formula	case	theory	work function [eV]
WMoTe$_{2}$S$_{2}$	nanosheet	PBE	4.8